In8Se (I4/mmm), (110) surface, 16.0 Å film; GGA-PBEsol; surface energy 0.35 J/m²
Al3Ag4 (I4/mmm), (001) slab, 13.9 Å film; r²SCAN; surface energy 1.39 J/m²
CuZr4Sc (P4/mmm), (110) slab, 8.9 Å film; r²SCAN; surface energy 1.55 J/m²
Pd5ZrSc4 (P4/mmm), (110) slab, 6.8 Å film; r²SCAN; surface energy 1.28 J/m²
BaCaIrGa (R3m), (11-20) surface, 4.3 Å film; LDA (remark: doubtful: it includes the strain energy of another functional's geometry); surface energy 0.79 J/m²
AlCu2Ba (Pmmn), (010) slab, 3.5 Å film; TM (remark: doubtful: it includes the strain energy of another functional's geometry); surface energy 1.18 J/m²
VTi2WC4 (C2/m), (010) slab, 4.5 Å film; GGA-PBEsol; surface energy 3.65 J/m²
Sn4Au5 (I4/m), (001) slab, 6.1 Å film; r²SCAN (remark: doubtful: it includes the strain energy of another functional's geometry); surface energy 0.39 J/m²
Ga4SiO8 (C2/m), (001) slab, 15.1 Å film; r²SCAN; surface energy 1.61 J/m²
Ta3Ge2 (P4/mbm), (100) slab, 10.2 Å film; optPBE-vdW (remark: doubtful: it includes the strain energy of another functional's geometry); surface energy 1.99 J/m²
Sn2NiPd (P-3m1), (10-10) slab, 6.9 Å film; HSE (remark: doubtful: it includes the strain energy of another functional's geometry); surface energy 1.03 J/m²
AlIrZrMg (F-43m), (110) slab, 6.8 Å film; vdW-DF3-opt1 (remark: doubtful: it includes the strain energy of another functional's geometry); surface energy 1.68 J/m²
Cd2SeTe (Pmc21), (110) surface, 11.5 Å film; vdW-DF3-opt1 (remark: doubtful: it includes the strain energy of another functional's geometry); surface energy 0.34 J/m²
RhLaSb2 (P4/nmm), (101) slab, 12.0 Å film; r²SCAN; surface energy 0.69 J/m²
CuCo5Ti4 (P4/mmm), (110) slab, 8.4 Å film; PET-OMat-S (machine-learned potential); surface energy 1.81 J/m²
Sn4Ru (Ccce), (110) slab, 11.0 Å film; HSE (remark: doubtful: it includes the strain energy of another functional's geometry); surface energy 0.85 J/m²
AlIn2Sb3 (Cm), (010) slab, 8.6 Å film; HSE (remark: doubtful: it includes the strain energy of another functional's geometry); surface energy 0.40 J/m²
AgKC2 (P4/mmm), (110) slab, 9.0 Å film; HSE; surface energy 0.14 J/m²
Al3ZnMg3Ge2 (P-62m), (10-10) slab, 17.5 Å film; LDA (remark: doubtful: it includes the strain energy of another functional's geometry); surface energy 0.97 J/m²
Mo2V2C3 (C2/m), (001) slab, 5.1 Å film; mBEEF (remark: doubtful: it includes the strain energy of another functional's geometry); surface energy 2.26 J/m²
ordered Mg0.5Zn0.5O (I41/amd), (001) slab, 8.5 Å film; r²SCAN; surface energy 0.94 J/m²
ZnAgAu2 (R-3m), (11-20) slab, 13.1 Å film; r²SCAN+SOC (remark: doubtful: it includes the strain energy of another functional's geometry); surface energy 1.06 J/m²
Ru5V4Sc (P4/mmm), (110) slab, 8.5 Å film; HSE (remark: doubtful: it includes the strain energy of another functional's geometry); surface energy 2.26 J/m²
FeNi (P4/nmm), (100) slab, 7.3 Å film; LDA (remark: doubtful: it includes the strain energy of another functional's geometry); surface energy 3.08 J/m²
Cu6Ba2P3 (P-62m), (10-10) slab, 13.3 Å film; SevenNet-0 (machine-learned potential); surface energy 0.38 J/m²
NiRu2Mo (Imm2), (100) slab, 6.8 Å film; r²SCAN+rVV10 (remark: doubtful: it includes the strain energy of another functional's geometry); surface energy 3.26 J/m²
OsLaRb2O6 (Fm-3m), (110) slab, 9.0 Å film; HSE (remark: doubtful: it includes the strain energy of another functional's geometry); surface energy 0.64 J/m²
ScCa2SbO6 (P21/c), (010) slab, 5.6 Å film; GGA-PBEsol; surface energy 1.31 J/m²
CuCo5Ti6 (Immm), (001) slab, 6.3 Å film; EAM (force field); surface energy 1.71 J/m²
Ca4Ir (I41/amd), (001) surface, 4.0 Å film; vdW-DF (remark: doubtful: it includes the strain energy of another functional's geometry); surface energy 0.63 J/m²
InPd2Ti (P63/mmc), (10-10) slab, 11.4 Å film; PET-MAD-S 1.6 (machine-learned potential); surface energy 1.71 J/m²
SnCuBa (C2/m), (110) slab, 12.4 Å film; GGA-PBEsol; surface energy 0.84 J/m²